Computed values

low-density amorphous InGaZnO4 (5.24 g/cm³), In atom (with a share of the trapped electrons; neighbours O at 2.04 and 2.19 Å; nearest metal In at 2.86 Å; 1.75 Å from the defect) at an O vacancy (charge 0; the missing O was bonded to 2 In and 2 Zn; nearest metals In at 1.8 Å, In at 2.2 Å, Zn at 2.5 Å and Zn at 2.6 Å)
functional: HSE06 ΔSCF on r2SCAN geometries
remark: not checked against measurements; a learned potential made the glass
core-level In 3d binding-energy shift (relative to its element's mean in the defect-free film): 0.80 eV